r²SCAN+D3(BJ)-ATM gives a neutral missing sulfur atom (site 4 of 5) in Hf₂S₁₀Sn₃ (space group P3̄m1) (45-atom cell, μi = μi(pure element)) a formation energy E_f of 1.94 eV.
DFT (PBEsol) predicts that neutral copper on the ruthenium site in Cu₂RuSc₄Zn (space group R3̄m) (32-atom cell, μi = μi(pure element)) has a formation energy E_f of 0.71 eV.
DFT (PBEsol) predicts that a neutral fluorine interstitial in Ba₂CoLa₂O₁₂Te₂ (space group R3̄) (38-atom cell, μi = μi(pure element)) has a formation energy E_f of -0.20 eV.
DFT (PBEsol) predicts that neutral interstitial lanthanum in Al₄AuLa₂Pt₃ (space group P4̄m2) (40-atom cell, μi = μi(pure element)) has a formation energy E_f of 1.77 eV.
r2SCAN meta-GGA gives a neutral missing germanium atom (site 2 of 7) in C₃Ge₇Sn₂ (space group Cm) (48-atom cell, μi = μi(pure element)) a formation energy E_f of 2.15 eV.
vdW-DF2 gives a neutral missing strontium atom in InMg₂PtSr (space group I4mm) (25-atom cell, μi = μi(pure element)) (remark: doubtful: it includes the strain energy of another functional's geometry) a formation energy E_f of 1.85 eV.
r2SCAN meta-GGA predicts that a neutral hydrogen interstitial in AsBaO₆Sb (space group P312) (27-atom cell, μi = μi(pure element)) has a formation energy E_f of 1.09 eV.
DFT-LDA gives a neutral missing phosphorus atom (site 2 of 2) in Al₃AsPSb (space group P3m1) (48-atom cell, μi = μi(pure element)) a formation energy E_f of 3.80 eV.
PET-OMat-S (machine-learned potential) gives a neutral missing hafnium atom (site 1 of 3) in C₇Hf₆Nb (space group R3̄m) (42-atom cell, μi = μi(pure element)) a formation energy E_f of 7.84 eV.
rev-vdW-DF2 predicts that a neutral missing selenium atom (site 2 of 2) in Cd₃SeTe₂ (space group Cm) (36-atom cell, μi = μi(pure element)) (remark: doubtful: it includes the strain energy of another functional's geometry) has a formation energy E_f of 2.49 eV.
r²SCAN+SOC predicts that neutral rhodium on the yttrium site in Rh₃Sc₂Y (space group P4/mmm) (24-atom cell, μi = μi(pure element)) has a formation energy E_f of 1.96 eV.
DFT (PBEsol) predicts that a neutral In vacancy in MgSc2InN (space group P4/mmm) (30-atom cell, from the pure elements) has a formation energy E_f of 3.19 eV.
DFT (PBEsol) gives a neutral Ti vacancy in SrLaTi2O6 (space group I-42m) (40-atom cell, from the pure elements) a formation energy E_f of 4.28 eV.
MACE-MPA-0+D3(BJ) (machine-learned potential) predicts that a neutral missing silver atom in AgAuS₂ (space group P2₁/c) (32-atom cell, μi = μi(pure element)) has a formation energy E_f of 0.90 eV.
WC gives neutral interstitial zinc in Mg₃O₄Zn (space group C2/m) (32-atom cell, μi = μi(pure element)) (remark: doubtful: it includes the strain energy of another functional's geometry) a formation energy E_f of 5.51 eV.
AM05 gives a neutral carbon interstitial in Ca₂GaGe₄Zn₃ (space group P4̄m2) (30-atom cell, μi = μi(pure element)) (remark: doubtful: it includes the strain energy of another functional's geometry) a formation energy E_f of 2.72 eV.
r2SCAN meta-GGA gives a neutral Cr vacancy in CrCu7 (space group Fm-3m) (32-atom cell, Cu-rich) a formation energy E_f of 1.33 eV.
r2SCAN meta-GGA gives a neutral missing indium atom in a sheet of InSiTe₃ (30-atom cell, μi = μi(pure element)) (remark: doubtful) a formation energy E_f of 3.35 eV.
DFT-LDA predicts that a neutral missing zinc atom in B2 ScZn (space group Pm3̄m) (32-atom simulation cell, Sc-rich chemical potentials) (remark: doubtful: it includes the strain energy of another functional's geometry) has a formation energy E_f of 1.09 eV.
PET-OMat-S (machine-learned potential) predicts that a neutral missing germanium atom (site 2 of 4) in CoGe₄Ni₇ (space group Pm) (24-atom cell, μi = μi(pure element)) has a formation energy E_f of 1.95 eV.
AM05 predicts that a neutral missing copper atom in Al₄Cu₂Ni (space group I4/mmm) (28-atom cell, μi = μi(pure element)) (remark: doubtful: it includes the strain energy of another functional's geometry) has a formation energy E_f of 0.55 eV.
r2SCAN meta-GGA predicts that neutral interstitial lead in Pb₄S₂SeTe (space group C2) (32-atom cell, μi = μi(pure element)) has a formation energy E_f of 1.93 eV.
PET-OMAD-S (machine-learned potential) predicts that a neutral missing niobium atom in AlCNb (space group P4/nmm) (48-atom cell, μi = μi(pure element)) (remark: doubtful: the cell isn't fully relaxed) has a formation energy E_f of 4.46 eV.
DFT (PBEsol) gives a neutral missing zinc atom (3-fold site) in Ba₃Si₄Zn₄ (space group Immm) (33-atom cell, μi = μi(pure element)) a formation energy E_f of 1.26 eV.